BaIn₂Ge₂ (P3̄m1, #164) | r2SCAN+rVV10 | ρ_calc: 6.06 g/cc | decomposition energy ΔE_d (compound minus competing phases): -1 meV/atom | atomization energy per atom: 3.57 eV atom⁻¹ | density of states at the Fermi level: 0.07 per eV per atom
Bi₃TeSe₂ (P3̄m1, #164) | HSE06+D3 | ρ_calc: 8.56 g/cc | decomposition energy ΔE_d (compound minus competing phases): 2 meV/atom
CsBeCl₃ (R3m, #160) | r2SCAN+rVV10 | ρ_calc: 2.92 g/cc | decomposition energy ΔE_d (compound minus competing phases): 40 meV/atom | atomization energy per atom: 3.71 eV atom⁻¹
Li4CoF7 (F-43m) | r2SCAN+U | ρ_calc: 2.61 g/cc | decomposition energy ΔE_d (compound minus competing phases): 42 meV/atom
BiMoO₄ (P2₁/c, #14) | r2SCAN meta-GGA | ρ_calc: 7.39 g/cc | decomposition energy ΔE_d (compound minus competing phases): 46 meV/atom | atomization energy per atom: 5.00 eV atom⁻¹
NdMgCu₄ (F4̄3m, #216) | r2SCAN meta-GGA | ρ_calc: 7.31 g/cc | decomposition energy ΔE_d (compound minus competing phases): 0 meV/atom | density of states at the Fermi level: 0.44 per eV per atom
CuGa₂AsTe₂ (I4̄m2, #119) | r2SCAN meta-GGA | ρ_calc: 5.73 g/cc | decomposition energy ΔE_d (compound minus competing phases): 17 meV/atom | atomization energy per atom: 3.19 eV atom⁻¹
Sc3ZnO (Pm-3m) | r2SCAN meta-GGA | ρ_calc: 4.36 g/cc | decomposition energy ΔE_d (compound minus competing phases): -52 meV/atom | density of states at the Fermi level: 0.42 per eV per atom
Zr₃Ni₄Ge₂As₂ (Immm, #71), NM calculation | r2SCAN meta-GGA | ρ_calc: 8.11 g/cc | atomization energy per atom: 5.25 eV atom⁻¹ | density of states at the Fermi level: 0.299 per eV per atom
CuZn₂GaS₄ (I4̄, #82) | r2SCAN meta-GGA | ρ_calc: 4.27 g/cc | decomposition energy ΔE_d (compound minus competing phases): 5 meV/atom | atomization energy per atom: 3.51 eV atom⁻¹
Tc8Co (I4/mmm) | r2SCAN meta-GGA | ρ_calc: 11.03 g/cc | decomposition energy ΔE_d (compound minus competing phases): 187 meV/atom | atomization energy per atom: 5.90 eV atom⁻¹ | density of states at the Fermi level: 1.03 per eV per atom
pseudobrookite MgTi₂O₅ | r2SCAN+rVV10 | ρ_calc: 3.68 g/cc | decomposition energy ΔE_d (compound minus competing phases): 8 meV/atom | atomization energy per atom: 6.55 eV atom⁻¹; vs experiment: density 3.66 g/cm³